Computed values

| compound | case | functional | remark | result |
|---|---|---|---|---|
| one additional He atom incorporated in an amorphous Ti$_{42}$Si$_8$N$_{50}$ matrix | single-cell result, rate-determining transition state of the easiest path percolating through the periodic cell, local environment Ti 1.96, N 2.17, N 2.25 Å, without zero-point energy | RPBE on rescaled r²SCAN geometries | not checked against measurements; a cell of the glass isn't fully settled; the settled glass's own saddles weren't calculated, which makes the barrier unsure; for H in metallic glasses such barriers are mostly above the measured ones; a learned potential made the glass | activation energy for permeation per atom, referenced to gaseous He 2.02 eV |
| one additional B atom incorporated in an amorphous TaN matrix | mean over sampled cells, zero-point vibrations neglected | r2SCAN meta-GGA | not checked against measurements; for H in metallic glasses such barriers are mostly above the measured ones; a learned potential made the glass | E$_{perm}$ per atom vs. α-rhombohedral B 2.69 eV |
| an extra F atom in amorphous Ti37Al27C36 | in one cell, at the highest saddle of the easiest endless path, with nearby atoms Al 1.73, Ti 2.01, Al 2.54 Å away, without zero-point energy | r2SCAN meta-GGA | not checked against measurements; a cell of the glass isn't fully settled; the settled glass's own saddles weren't calculated, which makes the barrier unsure; for H in metallic glasses such barriers are mostly above the measured ones; a learned potential made the glass | E$_a$ for permeation from F$_2$(g) per atom -2.58 eV |
| one additional F atom incorporated in an amorphous TaC matrix | mean over sampled cells, zero-point vibrations neglected | RPBE on rescaled r²SCAN geometries | not checked against measurements; an unconverged hop may be higher; leaves out a cell with no converged saddle; for H in metallic glasses such barriers are mostly above the measured ones; a learned potential made the glass | E$_a$ for permeation from F$_2$(g) per atom -0.04 eV |
| one additional H atom incorporated in an amorphous W$_{64}$B$_{20}$N$_{16}$ matrix | single cell, highest saddle point on the lowest-barrier percolation path, W neighbors at 1.79, 1.81 and 1.83 Å, no ZPE correction | r2SCAN meta-GGA | not checked against measurements; for H in metallic glasses such barriers are mostly above the measured ones; a learned potential made the glass | E$_a$ for permeation from H$_2$(g) per atom 0.84 eV; diffusion barrier 0.86 eV |
| an extra Ar atom in amorphous Ta2N | in one cell, at the highest saddle of the easiest endless path, with nearby atoms Ta 2.42, Ta 2.44, Ta 2.51, N 2.58, N 2.59, N 2.61, Ta 2.72, Ta 3.01, Ta 3.01 Å away, without zero-point energy | r2SCAN meta-GGA | not checked against measurements; for H in metallic glasses such barriers are mostly above the measured ones; a learned potential made the glass | activation energy for permeation per atom, referenced to gaseous Ar 9.01 eV |
| one additional He atom incorporated in an amorphous Ta$_2$N matrix | single cell, highest saddle point on the lowest-barrier percolation path, Ta neighbors at 1.90, 2.00 and 2.30 Å, no ZPE correction | PBEsol on rescaled r²SCAN geometries | not checked against measurements; for H in metallic glasses such barriers are mostly above the measured ones; a learned potential made the glass | activation energy for permeation per atom, referenced to gaseous He 3.81 eV; diffusion barrier 2.42 eV |
| one additional O atom incorporated in an amorphous Ru$_{46}$W$_{28}$N$_{26}$ matrix | mean over sampled cells, zero-point vibrations neglected | RPBE on rescaled r²SCAN geometries | not checked against measurements; leaves out a cell with no converged saddle; for H in metallic glasses such barriers are mostly above the measured ones; a learned potential made the glass | energy barrier to permeation per permeating atom measured from gas-phase O$_2$ (S = 1) 0.27 eV |
| one additional Cl atom incorporated in an amorphous Ru$_{37}$Ta$_{37}$N$_{26}$ matrix | mean over sampled cells, zero-point vibrations neglected | r2SCAN meta-GGA | not checked against measurements; an unconverged hop may be higher; leaves out a cell with no converged saddle; for H in metallic glasses such barriers are mostly above the measured ones; a learned potential made the glass | E$_a$ for permeation from Cl$_2$(g) per atom 3.78 eV |
| one additional N atom incorporated in an amorphous W$_{36}$Si$_{14}$N$_{50}$ matrix | single cell, highest saddle point on the lowest-barrier percolation path, W neighbors at 1.78, 1.95 and 2.42 Å, no ZPE correction | PBEsol on rescaled r²SCAN geometries | not checked against measurements; an unconverged hop may be higher; exchange with the host's own atoms wasn't searched, and may be easier; for H in metallic glasses such barriers are mostly above the measured ones; a learned potential made the glass | E$_a$ for permeation from N$_2$(g) per atom 2.17 eV; diffusion barrier 4.09 eV |
| one additional H atom incorporated in an amorphous Ti$_{47}$N$_{33}$O$_{20}$ matrix | in one cell, at the highest saddle of the easiest endless path, with nearby atoms Ti 1.74, N 2.31, O 2.32 Å away, without zero-point energy | RPBE on rescaled r²SCAN geometries | not checked against measurements; for H in metallic glasses such barriers are mostly above the measured ones; a learned potential made the glass | E$_a$ for permeation from H$_2$(g) per atom 1.24 eV; diffusion barrier 1.67 eV |
| one additional O atom incorporated in an amorphous Ta$_{39}$Al$_{14}$N$_{47}$ matrix | single-cell result, rate-determining transition state of the easiest path percolating through the periodic cell, local environment Ta 2.01, Ta 2.04, Al 2.19 Å, without zero-point energy | r2SCAN meta-GGA | not checked against measurements; an unconverged hop may be higher; for H in metallic glasses such barriers are mostly above the measured ones; a learned potential made the glass | energy barrier to permeation per permeating atom measured from gas-phase O$_2$ (S = 1) -2.36 eV |